{"formula": "wurtzite AlN", "sg": "P63mc", "case": "interstitial Ti, charge +2, 2 unpaired electrons, no free-carrier scattering, 1e20 defects/cm³, averaged over directions", "xc": "HSE06 (partly with r2SCAN force constants) + T-matrix and Boltzmann transport", "remark": "the same calculation in r2SCAN missed its lab check on dopants that give free carriers; the defect's scattering is probably a little low; leaves out scattering by the defect's spin or reorientation", "relative lowering of the 300 K lattice thermal conductivity [%]": 56, "1/κ_defective − 1/κ_pristine at 300 K [m K/kW]": 3.8}
{"formula": "indium phosphide", "case": "Pt_i defect, charge q = 0, n_def = 1×10²⁰ cm⁻³", "xc": "HSE06 (partly with r2SCAN force constants) + T-matrix and Boltzmann transport", "remark": "the same calculation in r2SCAN missed its lab check; from a small supercell, whose images affect the defect strongly; rough, as an atom is too loosely held to be harmonic", "relative lowering of the 300 K lattice thermal conductivity [%]": 82, "1/κ_defective − 1/κ_pristine at 300 K [m K/kW]": 62}
{"formula": "zinc oxide", "case": "As_i defect, direction-averaged, q = +3, n_def = 1e20 cm⁻³, carrier-phonon scattering not included", "xc": "r2SCAN + T-matrix and Boltzmann transport", "remark": "this method missed its lab check on dopants that give free carriers; the defect's scattering is probably a little low; its structure depends on the supercell's size", "relative lowering of the 300 K lattice thermal conductivity [%]": 57, "1/κ_defective − 1/κ_pristine at 300 K [m K/kW]": 28}
{"formula": "zinc-blende Ge0.5Si0.5", "case": "Cr_Ge defect, ordered structure, charge state -1, 3 unpaired electrons, free-carrier scattering neglected, defect concentration 1 × 10²⁰ cm⁻³", "xc": "HSE06 (partly with r2SCAN force constants) + T-matrix and Boltzmann transport", "remark": "the same calculation in r2SCAN missed its lab check on dopants that give free carriers; leaves out scattering by the defect's spin or reorientation; rough, as its electronic state depends on the k-points; the real, disordered material conducts heat much less well; rough, as an atom is too loosely held to be harmonic", "relative lowering of the 300 K lattice thermal conductivity [%]": 82, "1/κ_defective − 1/κ_pristine at 300 K [m K/kW]": 34}
{"formula": "C", "sg": "Fd-3m", "case": "La on C's site, neutral, 1 unpaired electron, 1e20 defects/cm³", "xc": "r2SCAN + T-matrix and Boltzmann transport", "remark": "this method missed its lab check; leaves out scattering by the defect's spin or reorientation; rough, as its electronic state depends on the k-points; the force constants are rough", "relative lowering of the 300 K lattice thermal conductivity [%]": 85, "1/κ_defective − 1/κ_pristine at 300 K [m K/kW]": 2.4}
{"formula": "3C-silicon carbide", "case": "Y_Si defect, charge state +1, 2 unpaired electrons, free-carrier scattering neglected, defect concentration 1 × 10²⁰ cm⁻³", "xc": "r2SCAN + T-matrix and Boltzmann transport", "remark": "this method missed its lab check on dopants that give free carriers; the defect's scattering is probably a little low; leaves out scattering by the defect's spin or reorientation; may not be converged in the phonon mesh", "relative lowering of the 300 K lattice thermal conductivity [%]": 66, "1/κ_defective − 1/κ_pristine at 300 K [m K/kW]": 3.9}
{"formula": "α-Ga2O3", "sg": "R-3c", "case": "Zn on Ga's site, charge +1, 2 unpaired electrons, no free-carrier scattering, 1e20 defects/cm³, averaged over directions", "xc": "r2SCAN + T-matrix and Boltzmann transport", "remark": "this method missed its lab check on dopants that give free carriers; the defect's scattering is probably a little low; leaves out scattering by the defect's spin or reorientation; the change in the bonds probably reaches beyond the atoms calculated; sensitive to a small gap between the defect's levels", "relative lowering of the 300 K lattice thermal conductivity [%]": 7.0, "1/κ_defective − 1/κ_pristine at 300 K [m K/kW]": 4.6}